First-principles data

Task: estimate the r2SCAN result for monoclinic Mo4Zr4SiGe3 (space group Pm).
Answer: near-Fermi-level density of states (DOS, window half-width ≈ 0.4 eV) 0.439 states/eV per atom and ΔE_mix vs. Pnma ZrMoSi and Pnma ZrMoGe -0.931 meV/atom

Task: estimate the r2SCAN+SOC result for orthorhombic Ta2YN4 (space group Cmcm).
Answer: near-Fermi-level density of states (DOS, window half-width ≈ 0.4 eV) 0.151 states/eV per atom

Task: estimate the HSE06 result for orthorhombic ReWS4 (space group Pmmn).
Answer: near-Fermi-level density of states (DOS, window half-width ≈ 0.4 eV) 0.312 states/eV per atom

Task: estimate the r2SCAN+D3(BJ) result for a neutral Pd vacancy (8-fold site) in Sc2ZrPd3 (space group P4/mmm) (24-atom cell).
Answer: near-Fermi-level density of states (DOS, window half-width ≈ 0.4 eV) 0.904 states/eV per atom

Task: estimate the HSE06 result for tetragonal Ag2Mg6Sr (space group P4/mmm).
Answer: near-Fermi-level density of states (DOS, window half-width ≈ 0.4 eV) 0.346 states/eV per atom

Q: What does PBEsol give for orthorhombic Bi4La4Cs4SeS (space group Cmmm) (remark: doubtful: it relaxed to a cell whose proportions differ from the given one's by over 8%)?
A: The near-Fermi-level density of states (DOS, window half-width ≈ 0.4 eV) is 0.433 states/eV per atom and the ΔE_mix vs. I4/mmm Cs2La2Bi2S and I4/mmm Cs2La2Bi2Se is -0.511 meV/atom.

Q: What does PBEsol give for Si substituting for In (13-fold site) in In8GaSn6 (space group R-3) (1 in 16)?
A: The near-Fermi-level density of states (DOS, window half-width ≈ 0.4 eV) is 0.479 states/eV per atom.

Q: What does r2SCAN give for a neutral missing C atom (site 3 of 3) in rhombohedral WVNb2C3 (space group R3m) (28-atom cell)?
A: The near-Fermi-level density of states (DOS, window half-width ≈ 0.4 eV) is 0.566 states/eV per atom.

Task: estimate the TASK result for neutral antisite Si on the Co sublattice (next to 3 Ge, 8 Ni and 2 Si) in monoclinic Ni6Co2SiGe3 (space group Pm) (24-atom cell).
Answer: near-Fermi-level density of states (DOS, window half-width ≈ 0.4 eV) 0.429 states/eV per atom

Task: estimate the PBEsol result for substitutional Au on the Ru site in tetragonal Al5RuSc (space group P4/mmm) (1 in 4).
Answer: near-Fermi-level density of states (DOS, window half-width ≈ 0.4 eV) 0.334 states/eV per atom

Q: What does HSE06 give for a neutral Si-on-Ge antisite in YIr6Ge3Si (space group P-6m2) (33-atom cell)?
A: The near-Fermi-level density of states (DOS, window half-width ≈ 0.4 eV) is 0.244 states/eV per atom.

Task: estimate the optPBE-vdW result for substitutional Nb on the Zr site (next to 1 Al, 12 Ni and 3 Zr) in monoclinic AlNi8Zr3 (space group Cm) (1 in 9).
Answer: near-Fermi-level density of states (DOS, window half-width ≈ 0.4 eV) 0.853 states/eV per atom

Q: What does r2SCAN+D3(BJ) give for V3SnSe8 (space group P-3m1)?
A: The near-Fermi-level density of states (DOS, window half-width ≈ 0.4 eV) is 0.548 states/eV per atom, the spin polarisation near the Fermi level is 72.49 % and the maximum spin magnetic moment on a single atom is 1.440 μ_B.

Task: estimate the HSE06 result for a neutral missing Ru atom in tetragonal In2Ru (space group P4/mmm) (24-atom cell).
Answer: near-Fermi-level density of states (DOS, window half-width ≈ 0.4 eV) 0.345 states/eV per atom

Task: estimate the HISS result for substitutional Ge on the C site in tetragonal Si5C (space group P-4m2) (1 in 8).
Answer: near-Fermi-level density of states (DOS, window half-width ≈ 0.4 eV) 0.005 states/eV per atom

Q: What does r2SCAN+D3(BJ) give for a neutral Sb vacancy (site 2 of 3) in Sb3AsTe3 (space group C2/m) (42-atom cell)?
A: The near-Fermi-level density of states (DOS, window half-width ≈ 0.4 eV) is 0.296 states/eV per atom.

Q: What does LDA give for Ti5Ga11 (space group P4mm)?
A: The near-Fermi-level density of states (DOS, window half-width ≈ 0.4 eV) is 0.424 states/eV per atom.

Q: What does rev-vdW-DF2 give for a neutral O interstitial in cubic AlMoSr2O6 (space group Fm-3m) (40-atom cell)?
A: The near-Fermi-level density of states (DOS, window half-width ≈ 0.4 eV) is 0.278 states/eV per atom, the spin polarisation near the Fermi level is 35.50 %, the total magnetic moment per cell is 1.865 μ_B and the maximum spin magnetic moment on a single atom is 0.568 μ_B.

Task: estimate the HSE06 result for a neutral missing Ti atom (15-fold site) in rhombohedral V7Ti6 (space group R-3m) (52-atom cell).
Answer: near-Fermi-level density of states (DOS, window half-width ≈ 0.4 eV) 1.201 states/eV per atom

Q: What does TASK give for MgNi (space group P63/mmc)?
A: The near-Fermi-level density of states (DOS, window half-width ≈ 0.4 eV) is 0.659 states/eV per atom.

Q: What does r2SCAN give for tetragonal Al5Pd (space group I4/mcm)?
A: The near-Fermi-level density of states (DOS, window half-width ≈ 0.4 eV) is 0.250 states/eV per atom.

Task: estimate the PBEsol result for tetragonal GaScY2N (space group P4/mmm).
Answer: near-Fermi-level density of states (DOS, window half-width ≈ 0.4 eV) 0.435 states/eV per atom

Task: estimate the r2SCAN-L result for a neutral missing Au atom (site 3 of 4) in tetragonal Al8Au4CaSi (space group P4mm) (28-atom cell).
Answer: near-Fermi-level density of states (DOS, window half-width ≈ 0.4 eV) 0.296 states/eV per atom

Task: estimate the LDA result for tetragonal Au3Mg5 (space group I4/mcm).
Answer: near-Fermi-level density of states (DOS, window half-width ≈ 0.4 eV) 0.263 states/eV per atom